Computed values

[SCAN] GeHf2O8Si (space group Immm) (remark: doubtful: it includes the strain energy of another functional's geometry): mixing energy relative to HfSiO4 and HfGeO4 in the Cmmm structure = 0.561 meV/atom